Simulation summary

C18H16ClNO in P21; r²SCAN+rVV10; distance between the nearest carbon and hydrogen atoms: 1.08 Å; nearest-neighbour C–C distance: 1.34 Å; distance between the nearest carbon and nitrogen atoms: 1.44 Å; distance between the nearest oxygen and nitrogen atoms: 1.44 Å; distance between the nearest carbon and chlorine atoms: 1.74 Å